vanadium tetraphosphide (C2/c) / DFT-PBEsol / mean atomic volume 15 A^3/atom